DFT results

Compound, Symmetry, System, Method, Result
Ti3Ru4, I4/mmm, on the lattice of Ti3Cu4, LDA (VWN), N(E) within ~0.2 eV of EF 0.973 states/eV per atom
MnFeCo3Ni3, P4mm, -, PET-OMat-S (machine-learned potential), Hill-averaged shear modulus GH 82.60 GPa; polycrystalline Young's modulus (Hill) 209.4 GPa; elastic stiffness c11 202.4 GPa; elastic stiffness c12 125.7 GPa; elastic stiffness c13 120.2 GPa; elastic stiffness c33 215.6 GPa
In3Te4, R-3m, +1.5% uniaxial strain parallel to [0001], HSE06+D3(BJ), atomic volume 29.3 Å³ per atom
CsCoS2, R3m, in the CsIrS2 lattice, MACE-MPA-0 (machine-learned potential), elastic stiffness c44 21.40 GPa; VRH Poisson's ratio 0.212; vL (polycrystal) 3.963 km/s; S-wave velocity of the polycrystalline material 2.397 km/s; θD from the mean sound velocity 276.0 K
CaSrZn2Sn2, P-3m1, on the lattice of BaSrZn2Sn2, r2SCAN, average distance from each atom to its closest neighbor 2.985 Å; mean distance d_avg of the 12 nearest atoms from the Ca site 3.515 Å
Na2FeGeS4, C2, ↑↑↓, SOGGA, magnetic moment per atom 0.17 Bohr magnetons per atom
ordered Ba0.25Sr0.75TiO3, Amm2, -, PBEsol, atomic volume 12.1 Å³ per atom
Pb4Zn3Te7, R3m, -, PBEsol, computed band gap 0.00 eV
K2NaUBr6, Fm-3m, -, PBEsol+U, highest spin magnetic moment among all atomic sites 2.721 μB
Cs3BiO4, Imm2, -, HSE06, a 6.839 Å; b lattice parameter 9.373 Å; c-axis length 7.172 Å; calculated density 4.852 g/cm3; average distance from each atom to its closest neighbor 2.288 Å
L12 ErPt3, -, -, OFR2, magnetic moment per atom 0.76 Bohr magnetons per atom
TiWAs2, Pmc21, -, PET-OMat-S (machine-learned potential), atomic volume 16.9 Å³ per atom
RbInS2, R-3m, in the RbRhS2 lattice, PET-OMat-S (machine-learned potential), elastic stiffness c44 50.24 GPa; VRH Poisson's ratio 0.337; vL (polycrystal) 5.370 km/s; S-wave velocity of the polycrystalline material 2.661 km/s; θD from the mean sound velocity 320.0 K
MgZnMo2N4, P-3m1, "-3.6% uniaxial strain along [0001], other dimensions held", PBEsol, hole conductivity effective mass (directional harmonic mean) 0.619 mₑ; total energy per atom referenced to zero strain 25.76 meV per atom; stress along the uniaxial loading direction (positive for tension) -24.07 GPa
Fe5CoGa2, Pbam, -1.5% uniaxial strain along [100], PBEsol+DMFT, largest persistent d-electron local moment in the paramagnet 1.896 μB; largest instantaneous d-electron local moment 2.362 μB
BaZr4O9, Pmmn, in the BaTi4O9 lattice, PBEsol, hole conductivity effective mass (directional harmonic mean) 1.524 mₑ